First-principles data

Formula; Space group; Case; Functional; Remark; ⁹¹Zr isotropic hyperfine coupling constant [MHz]
monoclinic ZrO2; -; Y-for-Zr substitution adjacent to a Nb-for-Zr substitution, charge +1, spin 1/2, about C1 symmetry, nucleus: Zr with 7 O at 2.03 to 2.34 Å, 2.17 Å from the atom with the most spin; r²SCAN on HSE06 geometries; "the isotropic part is numerically unsure by about 3 MHz; the isotropic part lacks core polarization; in a test radical the isotropic part was over 25% off the all-electron value"; 9.07
Hf1 O4 Zr1; Pc; Sr-for-Hf substitution adjacent to a La-for-Zr substitution, polar orthorhombic phase, Hf and Zr in alternate (001) planes, charge 0, spin 1/2, about C1 symmetry, nucleus: Zr with 7 O at 2.11 to 2.19 Å, 2.14 Å from the atom with the most spin; HSE; "the defect's images may have set the spin's place; the isotropic part is numerically unsure by about 3 MHz; the isotropic part lacks core polarization"; 8.95
zircon (ZrSiO4); -; P-for-Si substitution, charge -2, spin 1/2, about C1 symmetry, nucleus: Zr with 8 O at 2.10 to 2.34 Å, 3.1 Å from the atom with the most spin; DD-PBE0 on HSE06 geometries; "this charge is never the stable one; the isotropic part is numerically unsure by about 3 MHz; the isotropic part lacks core polarization"; 7.02
m-HfO2; -; Zr-for-Hf substitution adjacent to a N-for-O substitution, charge 0, spin 1/2, on the O site with 3 Hf at a mean 2.08 Å, about C1 symmetry, nucleus: Zr with 6 O at 2.04 to 2.25 Å and 1 N at 2.19 Å, part of the defect, 2.19 Å from the atom with the most spin; DD-PBE0 on HSE06 geometries; "this charge is never the stable one; the isotropic part is numerically unsure by about 3 MHz; the isotropic part lacks core polarization"; 11.2